DFT results

| Compound | Case | Method | Shortest C_ads–Ir_surf bond distance [Å] |
|---|---|---|---|
| ZnMe2 adsorbed on Ir(111), with a quarter layer of O in fcc hollows (2×2) | coverage 0.98 per nm², reacted: split into ZnCH3 (on Ir) and CH3 (on Ir), 1 Zn-C bond opened | vdW-DF2 | 2.17 |